DFT results

* amorphous In-Ga oxide (In:Ga = 2:1), O atom (neighbours In at 2.06 Å (which has 5 O), In at 2.15 Å (6 O), In at 2.28 Å (6 O), In at 2.42 Å (6 O)), defect-free, quenched sample 8, 1 eV broadening, energy scale calibrated to ZnO's measured peak: LAK with a full core hole on r²SCAN geometries (remark: not checked against measurements; a learned potential made the glass) peak cross-section of the O K-edge absorption (1st of 3 peaks) 1.49 Mb, peak cross-section of the O K-edge absorption (2nd of 3 peaks) 0.60 Mb, peak cross-section of the O K-edge absorption (3rd of 3 peaks) 0.51 Mb